| Crystal | Case | Functional | Remark | Result |
|---|---|---|---|---|
| H-terminated Si(110) (one H per top Si atom) with 7.2 H per nm² replaced by I | 1.25 nm² cell | r2SCAN+rVV10 | a rebuilt layer, which a real surface needn't reach; from a provisional projection | initial-state average ICOHP of the back bonds to Si left unbroken, for surface Si that gains 1 added I neighbours -5.57 eV; final-state average ICOHP of the unbroken back bonds to Si of surface Si atoms having 1 added I neighbors -5.38 eV |
| reconstructed C54 TiSi2(001) slab with 23.0 F per nm² adsorbed | 1.57 nm² cell | r2SCAN+rVV10 | a rebuilt layer, which a real surface needn't reach; from a provisional projection; r2SCAN+rVV10's magnetism here may be an artefact | initial-state average ICOHP of the back bonds to Si left unbroken, for surface Si that gains 3 added F neighbours -5.46 eV; final-state average ICOHP of the unbroken back bonds to Si of surface Si atoms having 3 added F neighbors -6.46 eV |